Computed values

We ran DD-r2SCAN on a H–vacancy defect pair (H(i)–V(Hf)) in m-HfO2 (μ_tot(q = +1) = 0 μB, μ_tot(q = 0) = 1 μB, q = +1 in a metastable atomic configuration) (remark: may be a broken-symmetry spin state; the host itself traps this carrier about as well) and found that its (+/0) thermodynamic transition level above the valence band edge is 0.66 eV and its donor ionization energy (+/0) is 5.92 eV.